When Ba5Ca (Amm2, orthorhombic) is calculated with LDA, the density of states within about 0.2 eV of the Fermi level is 1.265 states/eV per atom.
When the (10-10) surface of Hf2Se (P63/mmc) (11.8 Å film) is calculated with MGGAC, the density of states within about 0.2 eV of the Fermi level is 0.609 states/eV per atom.
We ran LDA on Y3PSb2 (I4/mmm, tetragonal) and found that its density of states within about 0.2 eV of the Fermi level is 0.134 states/eV per atom.
When the (010) surface of La2AgF8 (C2/m) (16.9 Å film) is calculated with HISS, the density of states within about 0.2 eV of the Fermi level is 0.425 states/eV per atom.
We ran PBEsol on the (100) surface of MgRh2Zn2 (P4/mbm, tetragonal) (3.4 Å film) and found that its density of states within about 0.2 eV of the Fermi level is 0.618 states/eV per atom.
We ran HSE06 on the (001) surface of TiNiSi-type MnCoGe (3.5 Å film) and found that its density of states within about 0.2 eV of the Fermi level is 0.278 states/eV per atom, its spin polarisation near the Fermi level is 4.64 % and its largest spin moment on one atom is 4.028 μB.
We ran r2SCAN on DyCuSi (P63/mmc) and found that its density of states within about 0.2 eV of the Fermi level is 1.415 states/eV per atom, its spin polarisation near the Fermi level is -71.94 % and its largest spin moment on one atom is 4.797 μB.
When the (110) surface of Zr3TiMo2N6 (C2/m) (8.9 Å film) is calculated with r2SCAN, the density of states within about 0.2 eV of the Fermi level is 0.310 states/eV per atom.
We ran PBEsol on VGaO3 (P63/mmc, hexagonal) and found that its density of states within about 0.2 eV of the Fermi level is 0.927 states/eV per atom, its spin polarisation near the Fermi level is 99.98 % and its largest spin moment on one atom is 1.678 μB.
We ran PBEsol on IrRhZnSi (F-43m, cubic) and found that its density of states within about 0.2 eV of the Fermi level is 0.470 states/eV per atom, its mean Fermi velocity is 3.955 10⁵ m/s, its shear modulus (Hill average) is 58.96 GPa, its Young's modulus (Hill average) is 164.1 GPa, its elastic constant C11 is 302.5 GPa and its elastic constant C12 is 226.2 GPa.
When the (100) surface of Sc2Si3 (Fdd2) (6.7 Å film) is calculated with r2SCAN, the density of states within about 0.2 eV of the Fermi level is 0.454 states/eV per atom.
We ran HISS on the (10-10) surface of Mg4Au3In (R-3m, rhombohedral) (4.1 Å film) and found that its density of states within about 0.2 eV of the Fermi level is 0.382 states/eV per atom.
When the (110) surface of Zr3ZnO (Cmcm, orthorhombic) (12.9 Å film) is calculated with BEEF-vdW, the density of states within about 0.2 eV of the Fermi level is 0.833 states/eV per atom.
When the (110) surface of Ca3LaGe2 (Pmc21, orthorhombic) (12.7 Å film) is calculated with r2SCAN, the density of states within about 0.2 eV of the Fermi level is 0.454 states/eV per atom.
We ran PBEsol on the (001) surface of Sr5Zn2 (C2/c, monoclinic) (8.1 Å film) and found that its density of states within about 0.2 eV of the Fermi level is 1.101 states/eV per atom.
When a (100) film of SrScIn (about 7 Å thick (on the ordered crystal's own axes)) is calculated with r2SCAN, the density of states within about 0.2 eV of the Fermi level is 0.960 states/eV per atom.
When the (110) surface of HfTiAg2 (P4mm, tetragonal) (7.1 Å film) is calculated with r2SCAN, the density of states within about 0.2 eV of the Fermi level is 1.008 states/eV per atom.
When the (11-20) surface of Ba2PdGe (R3m, rhombohedral) (6.7 Å film) is calculated with PBEsol, the density of states within about 0.2 eV of the Fermi level is 1.124 states/eV per atom.
We ran HISS on the (100) surface of CaMnIrGe2 (I-4m2, tetragonal) (4.0 Å film) and found that its density of states within about 0.2 eV of the Fermi level is 0.455 states/eV per atom, its spin polarisation near the Fermi level is 17.74 % and its largest spin moment on one atom is 4.364 μB.
When the (010) surface of Ag3O4 (silver(II,III) oxide) (P21/c, monoclinic) (13.8 Å film) is calculated with PBEsol, the density of states within about 0.2 eV of the Fermi level is 0.572 states/eV per atom.
We ran PBEsol+SOC on the (001) surface of Ce2Ni2Sn (Immm, orthorhombic) (3.9 Å film) and found that its density of states within about 0.2 eV of the Fermi level is 3.044 states/eV per atom, its largest spin moment on one atom is 0.926 μB and its largest orbital moment on one atom, in size is 0.540 μB.
When the (11-20) surface of ZrNbCAs (P-3m1, trigonal) (5.0 Å film) is calculated with optB88-vdW, the density of states within about 0.2 eV of the Fermi level is 0.579 states/eV per atom.
When the (100) surface of MgCu5 (C2/m, monoclinic) (7.8 Å film) is calculated with r2SCAN, the density of states within about 0.2 eV of the Fermi level is 0.302 states/eV per atom.
We ran v2-sregTM on the (010) surface of Ag3Cd2BiO6 (C2/m, monoclinic) (15.2 Å film) and found that its density of states within about 0.2 eV of the Fermi level is 0.189 states/eV per atom.
When the (110) surface of MgTaRu2 (Fm-3m) (8.8 Å film) is calculated with HLE17, the density of states within about 0.2 eV of the Fermi level is 0.684 states/eV per atom.
We ran r²SCAN+D3(BJ)-ATM on the (110) surface of CaLaYAg (P4mm, tetragonal) (10.2 Å film) and found that its density of states within about 0.2 eV of the Fermi level is 1.070 states/eV per atom.
We ran r2SCAN on CaMgAuAl (C2/m, monoclinic) and found that its density of states within about 0.2 eV of the Fermi level is 0.404 states/eV per atom.
When a (001) slab of ZrMnGe (about 14 Å thick (on the ordered crystal's own axes), with Ta for the outermost Zr) is calculated with HSEsol, the density of states within about 0.2 eV of the Fermi level is 0.349 states/eV per atom, the spin polarisation near the Fermi level is -0.43 % and the largest spin moment on one atom is 2.932 μB.
When the (101) surface of Hf2Nb2Zn (I4/mmm, tetragonal) (9.8 Å film) is calculated with MS-B86bl, the density of states within about 0.2 eV of the Fermi level is 1.240 states/eV per atom.
When an ultrathin sheet of Hf2ZrTaS8 (C2/m, monoclinic) (1 layer) is calculated with r²SCAN+D3(BJ)-ATM, the density of states within about 0.2 eV of the Fermi level is 0.397 states/eV per atom.
When the (010) surface of TiRu6Al5 (Cmmm, orthorhombic) (6.3 Å film) is calculated with r2SCAN, the density of states within about 0.2 eV of the Fermi level is 0.825 states/eV per atom.
When the (111) surface of L12 AgCu3 (Pm-3m, cubic) (4.3 Å film) is calculated with HSE06, the density of states within about 0.2 eV of the Fermi level is 0.282 states/eV per atom.